Computed values

[PBE] Cr1 N2 Nb1 in #187: formation energy = -0.69 eV per atom
[PBEsol] NiIn2S4 thiospinel: density of states within about 0.4 eV of the Fermi level = 0.659 states/eV per atom, spin polarisation near the Fermi level = -27.13 %, largest spin moment on one atom = 0.774 μB
[PET-MAD-S 1.6 (machine-learned potential)] B2Te5 in I4/m: volume = 27.2 Å³ per atom
[RPBE] S2 Zr1 in #29, ε_[100] = +1.5%, uniaxial: hole mass (harmonic mean over directions) = 0.356 m_e
[PBE] N3 Nb1 Ti1 V1 in #156, -0.8% equibiaxial strain in (11-20): lattice constant a = 2.861 Å, lattice constant c = 8.157 Å, density = 6.670 g/cm³, mean distance to the nearest neighbour = 2.118 Å, shortest distance from Ti to its first shell of neighbours = 2.142 Å, longest distance from Ti to its first shell of neighbours = 2.151 Å
[r2SCAN+D3(BJ)-ATM] Cu3 Sn1 in #194 (remark: doubtful): density of states within about 0.2 eV of the Fermi level = 0.280 states/eV per atom
[PET-OMat-S (machine-learned potential)] CuAu-ordered Ga0.5Al0.5As, +2% equibiaxial strain in (001) (remark: without LO-TO splitting): highest zone-center phonon frequency = 347 cm⁻¹
[BLYP] ordered FeS0.25Te0.75 in #25 (remark: doubtful: it relaxed to a cell whose proportions differ from the given one's by over 8%): volume = 24.9 Å³ per atom